First-principles data

Compound  System  Method  ⟨Au–C⟩ [Å]  Closest approach of hydrogen atoms in different molecules [Å]  min. intermol. C-H dist. [Å]  Closest approach of carbon atoms in different molecules [Å]  min. intermol. Au-C dist. [Å]
solid Au(C11H20N2)(Me) (C11H20N2 has SMILES CC(C)(C)n1[c-][n+](C(C)(C)C)cc1)  8 formula units per primitive cell of the P21/c molecular crystal  rev-vdW-DF2  2.069  2.05  2.72  3.42  3.85